DFT results

Calculations on an F atom (bonded to Mo; F-Mo 1.83 Å; one of 2 alike) of intact adsorbed MoF6 on clean wurtzite ZnO(101̄0) (adsorbed at a surface density of 0.75 × 10¹⁴ per cm²) with r²SCAN on r²SCAN+rVV10 geometries (remark: at best metastable, as a reacted form is lower; a bond of the surface opens) yield a Bader charge of F (ground state) of -0.53 e.
Calculations on an F atom (bonded to 3 La of the surface; F-surface La 2.38 to 2.55 Å) of reacted NF3 (split into NO (with O from the slab, on La and O) and 3 × F (on La)) on adsorbate-free hexagonal La₂O₃(0001) (adsorbed at a surface density of 0.83 × 10¹⁴ per cm²) with r²SCAN on r²SCAN+rVV10 geometries (remark: other products may be lower; a little less sure, as it converged slowly) yield a Bader charge of F (with the core hole, counting its charge) of -0.04 e and an adsorbate's gain of Bader electrons with the core hole (which overstates the charge transfer) of 0.20.
Calculations on an F atom (bonded to B, and to Hf of the surface; one of 2 alike) of intact adsorbed BF3 on clean (1̄11)-oriented monoclinic HfO₂ surface (adsorbed at a surface density of 0.76 × 10¹⁴ per cm²) with r²SCAN on r²SCAN+rVV10 geometries yield a Bader charge of F (ground state) of -0.82 e, a Bader charge of F (with the core hole, counting its charge) of -0.03 e, an adsorbate's gain of Bader electrons with the core hole (which overstates the charge transfer) of 0.17 and a range of the initial-state F 1s shifts over the like atoms (highest less lowest) of 0.13 eV.
Calculations on an F atom (in F5W; bonded to W; F-W 1.88 Å; one of 4 alike) of the adsorbed product of the step S-H* + WF6 → S-WF5* + HF on Ge(100)-(2×1) with one SH and one H coadsorbed on each dimer in a non-alternating arrangement along the row (adsorbed at a surface density of 0.78 × 10¹⁴ per cm²) with r²SCAN on r²SCAN+rVV10 geometries (remark: the product may have lower forms) yield a Bader charge of F (ground state) of -0.65 e and a range of the initial-state F 1s shifts over the like atoms (highest less lowest) of 0.14 eV.
With r²SCAN on r²SCAN+rVV10 geometries, we obtain for an F atom (bonded to Hf; one of 2 alike) of intact adsorbed HfF4 on hydroxylated monoclinic ZrO₂(1̄11) surface (4.5 bridging OH/nm²) (adsorbed at a surface density of 0.75 × 10¹⁴ per cm²) (remark: a bond of the surface opens) a Bader charge of F (ground state) of -0.70 e, a Bader charge of F (with the core hole, counting its charge) of 0.05 e and an adsorbate's gain of Bader electrons with the core hole (which overstates the charge transfer) of 0.20.
Calculations on an F atom (bonded to W, and to Ta of the surface; F-W 2.02 Å, F-surface Ta 2.33 Å) of intact adsorbed WF6 on clean, distorted cubic TaN(100) surface (adsorbed at a surface density of 0.65 × 10¹⁴ per cm²) with r²SCAN on r²SCAN+rVV10 geometries (remark: the thin slab distorts; the surface is metastable, as it has a lower form; a lower magnetic state wasn't used; a bond of the surface opens) yield a Bader charge of F (ground state) of -0.69 e, a Bader charge of F (with the core hole, counting its charge) of -0.02 e and an adsorbate's gain of Bader electrons with the core hole (which overstates the charge transfer) of 0.57.
With r²SCAN on r²SCAN+rVV10 geometries, we obtain for an F atom (in C4F6; bonded to C; F-C 1.30 Å) of reacted hexafluorobutadiene (rearranged) on bare, unpassivated (101) surface of the anatase polymorph of TiO₂ (adsorbed at a surface density of 0.86 × 10¹⁴ per cm²) (remark: other products may be lower) a Bader charge of F (ground state) of -0.65 e, a Bader charge of F (with the core hole, counting its charge) of 0.07 e and an adsorbate's gain of Bader electrons with the core hole (which overstates the charge transfer) of 0.06.
With r²SCAN on r²SCAN+rVV10 geometries, we obtain for an F atom (bonded to Ge of the surface) of reacted NF3 (split into FN (on Ge and Si), F (on Si) and F (on Ge)) on bare Si0.5Ge0.5(100), with buckled dimers (p(2×2)) (coverage 0.82 per nm²) (remark: one random arrangement of the alloy; other products may be lower) a Bader charge of F (ground state) of -0.71 e, a Bader charge of F (with the core hole, counting its charge) of 0.01 e and an adsorbate's gain of Bader electrons with the core hole (which overstates the charge transfer) of 0.25.